G0W0@ωB97X-D3(BJ)//ωB97X-D3(BJ) gives gaseous ZrCl(OMe)2 (name: chlorodimethoxozirconium) (remark: not checked against measurements) a binding energy of occupied level 13 (counted from the highest, with levels of like energy grouped) of 15.9 eV, a binding energy of occupied level 14 (counted from the highest, with levels of like energy grouped) of 22.2 eV, a binding energy of occupied level 15 (counted from the highest, with levels of like energy grouped) of 23.6 eV, a binding energy of occupied level 16 (counted from the highest, with levels of like energy grouped) of 30.2 eV, a binding energy of occupied level 17 (counted from the highest, with levels of like energy grouped) of 36.2 eV and a binding energy of occupied level 18 (counted from the highest, with levels of like energy grouped) of 37.4 eV. r2SCAN meta-GGA predicts that In at a Σ = 5 (001) twist boundary in fcc Rh (one solute per 0.72 nm² of GB, occupying the most loosely packed Rh site) (remark: this method missed its lab check) has a segregation energy from a substitutional site in bulk Rh (negative if bound) of -0.66 eV.